We ran r2SCAN with HSE06 band edges on hexagonal Bi3(TeO6)(BO3) in P63 and found that its depth of the n-type pinning level below EC is 1.15 eV.

We ran r2SCAN with HSE06 band edges on tetragonal TiSn2O4 in P42/mbc (remark: only lower bounds) and found that its depth of the n-type pinning level below EC is 0.31 eV.

We ran r2SCAN with HSE06 band edges on orthorhombic LaPS in Pnma and found that its depth of the n-type pinning level below EC is -1.04 eV.

When Rb2SrThS4 in P2/m is calculated with r2SCAN+rVV10 with HSE06 band edges, the depth of the n-type pinning level below EC is -0.14 eV.

When triclinic SrZr(PO4)2 in P-1 is calculated with r2SCAN with HSE06 band edges, the depth of the n-type pinning level below EC is 1.26 eV.

We ran r2SCAN with HSE06 band edges on monoclinic Ag2SeO3 in P21/c and found that its depth of the n-type pinning level below EC is 1.36 eV.

When orthorhombic SrAl2S4 in Fddd is calculated with r2SCAN with HSE06 band edges, the depth of the n-type pinning level below EC is 0.71 eV.

We ran r2SCAN with HSE06 band edges on Pb2O3 in P21/c and found that its depth of the n-type pinning level below EC is 0.36 eV.

We ran r2SCAN with HSE06 band edges on titanite-type CaGe2O5 in C2/c and found that its depth of the n-type pinning level below EC is 0.23 eV.

We ran r2SCAN with HSE06 band edges on orthorhombic Ag2SO4 and found that its depth of the n-type pinning level below EC is 1.52 eV.

We ran r2SCAN+rVV10 with HSE06 band edges on Ge3Sb2O9 in P63/m and found that its depth of the n-type pinning level below EC is 1.26 eV.

We ran r2SCAN with HSE06 band edges on monoclinic BaZn2(PO4)2 in P21/c (remark: only lower bounds) and found that its depth of the n-type pinning level below EC is 0.97 eV.

We ran r2SCAN with HSE06 band edges on SnTa2O6 in C2/c and found that its depth of the n-type pinning level below EC is 0.85 eV.

When Li2Ba2SbAs in P-6m2 is calculated with r2SCAN+rVV10 with HSE06 band edges (remark: only lower bounds), the depth of the n-type pinning level below EC is -0.23 eV.

We ran r2SCAN with HSE06 band edges on Sc2(SeO3)3 in P63/m (remark: only lower bounds) and found that its depth of the n-type pinning level below EC is 1.59 eV.

When hexagonal La3AgSiS7 in P63 is calculated with r2SCAN with HSE06 band edges (remark: only lower bounds), the depth of the n-type pinning level below EC is 0.89 eV.

When B3 BeS is calculated with r2SCAN with HSE06 band edges, the depth of the n-type pinning level below EC is 0.06 eV.

We ran r2SCAN+rVV10 with HSE06 band edges on BaSb2F12 in P-1 (remark: only lower bounds) and found that its depth of the n-type pinning level below EC is 1.36 eV.

We ran r2SCAN with HSE06 band edges on triclinic Li8Ta2O9 in P-1 (remark: only lower bounds) and found that its depth of the n-type pinning level below EC is 0.21 eV.

We ran r2SCAN with HSE06 band edges on SrAgAsO4 in Cmcm (remark: only lower bounds) and found that its depth of the n-type pinning level below EC is 1.37 eV.

We ran r2SCAN+rVV10 with HSE06 band edges on K3Au3Sb2 in R-3m and found that its depth of the n-type pinning level below EC is -0.34 eV.

When monoclinic As2SeS2 in P21/c is calculated with r2SCAN+rVV10 with HSE06 band edges, the depth of the n-type pinning level below EC is -0.06 eV.

We ran r2SCAN+rVV10 with HSE06 band edges on alpha-TiNBr and found that its depth of the n-type pinning level below EC is -0.71 eV.

When Mg4HgS5 in R3m is calculated with r2SCAN with HSE06 band edges, the depth of the n-type pinning level below EC is 0.13 eV.

When monoclinic PtP2S6 in C2 is calculated with r2SCAN+rVV10 with HSE06 band edges, the depth of the n-type pinning level below EC is 0.12 eV.

When rhombohedral Bi3InO6 in R-3 is calculated with r2SCAN with HSE06 band edges, the depth of the n-type pinning level below EC is 1.11 eV.

When monoclinic Bi(HSeO3)(SeO3) in Cc is calculated with r2SCAN+rVV10 with HSE06 band edges (remark: only lower bounds), the depth of the n-type pinning level below EC is 2.23 eV.

When α-HfMo2O8 is calculated with r2SCAN+rVV10 with HSE06 band edges, the depth of the n-type pinning level below EC is 0.45 eV.

When trigonal BaGe4O9 in P321 is calculated with r2SCAN with HSE06 band edges (remark: The perfect crystal gains by a distortion that a defect or a carrier set off in another calculation, so it is probably unstable at 0 K, and these numbers are for the undistorted form), the depth of the n-type pinning level below EC is 0.30 eV.

We ran r2SCAN with HSE06 band edges on rhombohedral Ba4Nb2TeO12 in R3m (remark: Its two limits cross in one growth, so at every Fermi level some native defect's formation energy is below zero, and by these energies the crystal would disorder or decompose in that growth) and found that its depth of the n-type pinning level below EC is 2.18 eV.

We ran r2SCAN with HSE06 band edges on monoclinic SrTiSiO5 in C2/c (remark: only lower bounds) and found that its depth of the n-type pinning level below EC is -0.42 eV.

When monoclinic Bi4Ti3O12 is calculated with r2SCAN with HSE06 band edges, the depth of the n-type pinning level below EC is 1.12 eV.